DFT results

Calculations on A15 Cr3Ru with DFT (LDA) (remark: doubtful: it includes the strain energy of another functional's geometry) yield a formation energy of 0.10 eV/atom.